{"compound": "Mo(110), with half a layer of O in threefold hollows (2×1)", "system": "surface Mo atom (bonded to O and 10 Mo, and to O of the adsorbate; 1.1 Å below the adsorbate-free surface's top heavy atom) beside intact adsorbed Mo(CO)6, coverage 0.89 per nm²", "method": "r2SCAN on r2SCAN+rVV10 geometries", "remark": "at best metastable, as a reacted form is lower", "Bader charge of Mo (ground state) [e]": 0.47, "Bader charge of Mo (with the core hole, counting its charge) [e]": 0.03}